Computed values

| Formula | Symmetry | System | Functional | Result |
|---|---|---|---|---|
| trigonal Ir₂Ni | P3̄m1 | -1% uniaxial strain along [11-20] | r2SCAN | D(E) averaged from about 0.2 eV below to about 0.2 eV above E_F 1.086 states/eV per atom; mean Fermi velocity ⟨v_F⟩ 4.458 10⁵ m/s; spin polarization near the Fermi level -23.37 %; largest on-site spin moment 0.559 Bohr magnetons; total energy per atom referenced to zero strain 2.079 meV per atom; uniaxial stress σ (positive in tension) -5.219 GPa |
| LaZnSi | P-6m2 | - | LDA | D(E) averaged from about 0.2 eV below to about 0.2 eV above E_F 0.909 states/eV per atom; mean Fermi velocity ⟨v_F⟩ 2.890 10⁵ m/s |
| orthorhombic Pt₂SrY | Amm2 | on the lattice of CaYPt2 | r2SCAN | D(E) averaged from about 0.2 eV below to about 0.2 eV above E_F 0.443 states/eV per atom; mean Fermi velocity ⟨v_F⟩ 5.149 10⁵ m/s; direction-averaged Drude plasma frequency 4.109 eV; direction-averaged ρλ 18.16 10⁻¹⁶ Ω m² |
| orthorhombic C₂SiZr | Pmn2₁ | - | HSE06 | D(E) averaged from about 0.2 eV below to about 0.2 eV above E_F 0.122 states/eV per atom |
| CrSnO2 | P63/mmc | -0.75% biaxial strain in the (11-20) plane | TASK | D(E) averaged from about 0.2 eV below to about 0.2 eV above E_F 0.096 states/eV per atom; spin polarization near the Fermi level 8.87 %; largest on-site spin moment 3.144 Bohr magnetons |
| HfB | Cmcm | - | AM05 | D(E) averaged from about 0.2 eV below to about 0.2 eV above E_F 0.534 states/eV per atom; mean Fermi velocity ⟨v_F⟩ 4.198 10⁵ m/s |
| tetragonal SnTe₅Zn₄ | I4/mmm | - | r²SCAN+SOC | D(E) averaged from about 0.2 eV below to about 0.2 eV above E_F 0.261 states/eV per atom |
| MAX-phase InNZr₂ | - | - | r2SCAN | D(E) averaged from about 0.2 eV below to about 0.2 eV above E_F 0.404 states/eV per atom |
| Nb5Zn | P-62m | on the lattice of Zr5Zn | rVV10 | D(E) averaged from about 0.2 eV below to about 0.2 eV above E_F 1.449 states/eV per atom |
| Mg4Rh3Ir | R-3m | - | LDA+SOC | D(E) averaged from about 0.2 eV below to about 0.2 eV above E_F 0.821 states/eV per atom |
| tetragonal AlLaZn | P4/nmm | - | optB88-vdW | D(E) averaged from about 0.2 eV below to about 0.2 eV above E_F 0.839 states/eV per atom |
| trigonal C₅MoSi₃Ti | P3m1 | - | WC | D(E) averaged from about 0.2 eV below to about 0.2 eV above E_F 0.300 states/eV per atom |